Calculated properties

With r2SCAN, we obtain for the C–W complex (C_O–W_Hf) in hafnium zirconate [No. 7] (0 charge state, polar o-phase, Hf and Zr ordered on alternate (001) planes, O site with O–Hf = 2.04–2.13 Å (×2) and O–Zr = 2.17 Å (×1)) (remark: such values missed their lab check) an initial-state O 1s BE shift vs. pristine bulk (one atom, 3.1 Å from defect center) of 0.05 eV, an initial-state O 1s BE shift vs. pristine bulk (one atom, 3.2 Å from defect center) of -0.04 eV, an initial-state O 1s BE shift vs. pristine bulk (one atom, 3.3 Å from defect center) of -0.21 eV, an initial-state O 1s BE shift vs. pristine bulk (one atom, 3.4 Å from defect center) of 0.05 eV, an initial-state O 1s BE shift vs. pristine bulk (one atom, 3.5 Å from defect center) of 0.05 eV and an initial-state O 1s BE shift vs. pristine bulk (one atom, 3.6 Å from defect center) of 0.04 eV.
With r2SCAN, we obtain for the Ge–Ti complex (Ge_Zr–Ti_Zr) in monoclinic zirconium(IV) oxide [No. 14] (charge state -2) (remark: such values missed their lab check) an O 1s BE shift vs. defect-free bulk in the initial-state approximation (single atom 2.9 Å from the defect centre, higher-valued of 2 environments at this distance) of -0.19 eV, an initial-state O 1s BE shift vs. pristine bulk (one atom, 3.2 Å from defect center) of -0.74 eV, an initial-state O 1s BE shift vs. pristine bulk (one atom, 3.6 Å from defect center) of -0.77 eV, an initial-state O 1s BE shift vs. pristine bulk (one atom, 3.7 Å from defect center) of -0.42 eV, an initial-state O 1s BE shift vs. pristine bulk (one atom, 3.9 Å from defect center) of -0.31 eV and an initial-state O 1s BE shift vs. pristine bulk (one atom, 4.0 Å from defect center) of -0.74 eV.